First-principles data

r2SCAN gives PtSiS (space group Pca21) an atomisation energy per atom including spin-orbit effects of 5.06 eV per atom.
HSE06+SOC gives trigonal Bi2Sn2Se5 (space group P-3m1) a 300 K thermoelectric power (TEP) without doping of 79 uV/K, a 600 K thermoelectric power (TEP) without doping of 110 uV/K and a 900 K thermoelectric power (TEP) without doping of 90 uV/K.
HSE06+SOC gives hole transport in rhombohedral ordered Mg0.8Zn0.2Se (space group R3m) a maximum power factor per unit relaxation time (PF/τ) for Seebeck magnitudes ≥ 100 μV/K at 300 K of 2.5 ×10¹⁰ W/(m K² s) and a maximum power factor per unit relaxation time (PF/τ) for Seebeck magnitudes ≥ 100 μV/K at 600 K of 8.6 ×10¹⁰ W/(m K² s).
r²SCAN+U predicts that triclinic CuFe2(AsO4)2(OH)2 (space group P-1) has a Cu a-axis RMS displacement at 298 K of 0.102 Å, an rms vibrational amplitude of Cu in the b direction at 298 K of 0.071 Å, a root mean square atomic displacement (Cu, ∥ c, 298 K) of 0.084 Å, a Fe a-axis RMS displacement at 298 K of 0.078 Å, an rms vibrational amplitude of Fe in the b direction at 298 K of 0.074 Å and a root mean square atomic displacement (Fe, ∥ c, 298 K) of 0.077 Å.